DFT results

Calculations on As substituting for Se (next to 3 Hf) in Hf2PtS4Se2 (space group P3m1) (12.5% As) with rVV10 (remark: doubtful: the moment doesn't fit the electron count, so bands are partly filled on this k-mesh) yield a net μ_spin per cell of 0.522 μ_B and a largest local spin magnetic moment μ_spin of 0.121 μ_B.